DFT-r2SCAN gives substitutional B on Si site 4 (3 Ti and 3 Si neighbors) in layer 2 of the a-Ti₀.₅₀Si₀.₅₀/Si interface (sample 14) an excess volume introduced by the dopant of -10.5 Å^3, a residual energy (dopant removed) of 0.00040 eV and a residual volume change after dopant removal (absolute value) of 0.31 Å^3.
DFT-r2SCAN gives Al replacing Si in atomic plane 1 of the interface between amorphous Ti₀.₅₀Si₀.₅₀ and Si (site 5, coordinated to 1 Ti and 4 Si, wide sample 6) an excess volume introduced by the dopant of 7.85 Å^3, a residual energy (dopant removed) of 0.0012 eV and a residual volume change after dopant removal (absolute value) of 0.22 Å^3.
DFT-r2SCAN predicts that the Ga_Si defect at film site 1 of Si/a-Ti₀.₅₀Si₀.₅₀ interface sample 6 (coordination environment: 2 Ti, 4 Si) has an excess volume introduced by the dopant of 3.24 Å^3, a residual energy (dopant removed) of 0.00052 eV and a residual volume change after dopant removal (absolute value) of 0.061 Å^3.